First-principles data

aluminum nitride (AlN), O-on-N substitution complexed with an O-on-N substitution (O(N)–O(N)), charge -1, spin 1/2, about C1 symmetry, nucleus: Al with 1 O at 1.91 Å and 3 N at 1.93 to 1.98 Å, with the most spin
functional: HSE
remark: this charge is never the stable one; the isotropic part lacks core polarization
principal ²⁷Al hyperfine value (smallest in size): 193 MHz
principal ²⁷Al hyperfine value (middle in size): 193 MHz
principal ²⁷Al hyperfine value (largest in size): 239 MHz

alpha-Al2O3 (space group R-3c), C on Al's site next to Y on Al's site, charge +2, spin 1/2, about C1 symmetry, nucleus: Al with 6 O at 1.81 to 2.01 Å, 2.01 Å from the atom with the most spin
functional: HSE
remark: the isotropic part lacks core polarization
principal ²⁷Al hyperfine value (smallest in size): -9.86 MHz
principal ²⁷Al hyperfine value (middle in size): -12.0 MHz
principal ²⁷Al hyperfine value (largest in size): -12.5 MHz